First-principles data

hexagonal Ag2Li (space group P-62m, no. 189) / MACE-MPA-0 (machine-learned potential) / atomic volume: 16.9 Å³/atom